* Ru4AgGa5 [P4/mmm, tetragonal]: PET-MAD-S 1.6 (machine-learned potential) elastic modulus C44 60.28 GPa, isotropic Poisson ratio (VRH) 0.306, isotropic aggregate VP 4.919 km/s, shear sound speed (polycrystalline) 2.601 km/s, θD^el 358.7 K
* CoPtNi3Al3 [P4mm]: MACE-MPA-0 (machine-learned potential) elastic modulus C44 118.0 GPa, isotropic Poisson ratio (VRH) 0.330, isotropic aggregate VP 5.608 km/s, shear sound speed (polycrystalline) 2.826 km/s, θD^el 409.7 K
* InGa2BP4 [R3m, rhombohedral]: PBEsol elastic modulus C44 43.14 GPa, isotropic Poisson ratio (VRH) 0.271, hardness (Vickers, empirical estimate) 7.143 GPa, isotropic aggregate VP 5.971 km/s, shear sound speed (polycrystalline) 3.349 km/s, θD^el 414.8 K
* RuSn2 [Fm-3m, cubic]: PBEsol elastic modulus C44 27.29 GPa, isotropic Poisson ratio (VRH) 0.388, isotropic aggregate VP 4.188 km/s, shear sound speed (polycrystalline) 1.794 km/s, θD^el 218.8 K
* Cu5Al4 [I4/mmm, tetragonal]: MACE-MPA-0 (machine-learned potential) elastic modulus C44 53.31 GPa, isotropic Poisson ratio (VRH) 0.338, isotropic aggregate VP 5.467 km/s, shear sound speed (polycrystalline) 2.707 km/s, θD^el 381.9 K
* TaWCN [P3m1, trigonal]: PET-MAD-S 1.6 (machine-learned potential) (remark: doubtful: it relaxed to a cell whose proportions differ from the given one's by over 8%) elastic modulus C44 150.0 GPa, isotropic Poisson ratio (VRH) 0.326, isotropic aggregate VP 5.689 km/s, shear sound speed (polycrystalline) 2.890 km/s, θD^el 436.0 K
* CaBi2SnO6 [P-6m2, hexagonal]: SevenNet-l3i5 (machine-learned potential) elastic modulus C44 37.34 GPa, isotropic Poisson ratio (VRH) 0.365, isotropic aggregate VP 4.724 km/s, shear sound speed (polycrystalline) 2.179 km/s, θD^el 288.8 K
* IrAu3 [Pm-3m]: r²SCAN elastic modulus C44 34.64 GPa, isotropic Poisson ratio (VRH) 0.459
* ZrTiSnS6 [R3, rhombohedral]: PET-MAD-S 1.6+D3(BJ) (machine-learned potential) elastic modulus C44 10.20 GPa, isotropic Poisson ratio (VRH) 0.238
* ZnMn2TiO6 [R3, rhombohedral]: r²SCAN elastic modulus C44 46.89 GPa, max. atomic spin moment ms 4.146 Bohr magnetons, isotropic Poisson ratio (VRH) 0.333, isotropic aggregate VP 7.207 km/s, shear sound speed (polycrystalline) 3.604 km/s, θD^el 555.7 K
* FeRh4AuGa2 [P4/mmm, tetragonal]: PBEsol elastic modulus C44 111.0 GPa, isotropic Poisson ratio (VRH) 0.376, isotropic aggregate VP 4.943 km/s, shear sound speed (polycrystalline) 2.207 km/s, θD^el 308.8 K
* PdNi2Au2In [P3m1, trigonal]: SevenNet-l3i5 (machine-learned potential) elastic modulus C44 11.86 GPa, isotropic Poisson ratio (VRH) 0.426, isotropic aggregate VP 3.726 km/s, shear sound speed (polycrystalline) 1.334 km/s, θD^el 179.7 K
* SrIrGaO6 [P312]: PET-OMat-S (machine-learned potential) elastic modulus C44 36.12 GPa, isotropic Poisson ratio (VRH) 0.314, isotropic aggregate VP 4.836 km/s, shear sound speed (polycrystalline) 2.518 km/s, θD^el 346.2 K
* CuAu-ordered copper gallium sulfide [P-4m2, tetragonal]: PET-OMat-S (machine-learned potential) elastic modulus C44 49.05 GPa, isotropic Poisson ratio (VRH) 0.298, isotropic aggregate VP 5.377 km/s, shear sound speed (polycrystalline) 2.883 km/s, θD^el 358.6 K; vs measured: CuGaS2 (I-42d): Debye temperature 356 K (T to 0 K limit)
* MgPb3SnTe5 [R3m, rhombohedral]: MACE-MPA-0 (machine-learned potential) elastic modulus C44 29.58 GPa, isotropic Poisson ratio (VRH) 0.278, isotropic aggregate VP 3.075 km/s, shear sound speed (polycrystalline) 1.704 km/s, θD^el 176.0 K
* HfZrN2O [I4mm]: SevenNet-0+D3(BJ) (machine-learned potential) elastic modulus C44 10.46 GPa, isotropic Poisson ratio (VRH) 0.413, isotropic aggregate VP 5.288 km/s, shear sound speed (polycrystalline) 2.036 km/s, θD^el 264.3 K
* La2Y3ScS9 [P3m1, trigonal]: SevenNet-0+D3(BJ) (machine-learned potential) elastic modulus C44 42.53 GPa, isotropic Poisson ratio (VRH) 0.403, isotropic aggregate VP 4.590 km/s, shear sound speed (polycrystalline) 1.852 km/s, θD^el 219.3 K
* LiSc2NbO6 [R3, rhombohedral]: MACE-MPA-0 (machine-learned potential) elastic modulus C44 50.62 GPa, isotropic Poisson ratio (VRH) 0.239, isotropic aggregate VP 6.556 km/s, shear sound speed (polycrystalline) 3.839 km/s, θD^el 553.4 K
* Hg2Zn3Se3Te2 [R3m]: Stillinger-Weber (force field) elastic modulus C44 18.18 GPa, isotropic Poisson ratio (VRH) 0.340, isotropic aggregate VP 3.589 km/s, shear sound speed (polycrystalline) 1.769 km/s, θD^el 197.5 K
* GdSn3 [Pm-3m]: PBEsol (remark: not the ground state) elastic modulus C44 35.11 GPa, max. atomic spin moment ms 6.861 Bohr magnetons, isotropic Poisson ratio (VRH) 0.338, isotropic aggregate VP 3.346 km/s, shear sound speed (polycrystalline) 1.655 km/s, θD^el 188.9 K
* Ta2Co3NiSi4 [P-4m2, tetragonal]: PET-OMat-S (machine-learned potential) elastic modulus C44 85.40 GPa, isotropic Poisson ratio (VRH) 0.311, isotropic aggregate VP 5.865 km/s, shear sound speed (polycrystalline) 3.069 km/s, θD^el 436.9 K
* TiCrAlC [P-3m1, trigonal]: PET-OMat-S (machine-learned potential) elastic modulus C44 119.1 GPa, isotropic Poisson ratio (VRH) 0.195, isotropic aggregate VP 7.903 km/s, shear sound speed (polycrystalline) 4.866 km/s, θD^el 688.1 K
* Ba2RuHgO6 [Fm-3m, cubic]: PBEsol elastic modulus C44 24.72 GPa, max. atomic spin moment ms 1.061 Bohr magnetons, isotropic Poisson ratio (VRH) 0.393, isotropic aggregate VP 4.627 km/s, shear sound speed (polycrystalline) 1.945 km/s, θD^el 268.6 K
* LaReIn5 [P4/mmm, tetragonal]: MACE-MPA-0 (machine-learned potential) elastic modulus C44 47.27 GPa, isotropic Poisson ratio (VRH) 0.258, isotropic aggregate VP 3.670 km/s, shear sound speed (polycrystalline) 2.096 km/s, θD^el 236.6 K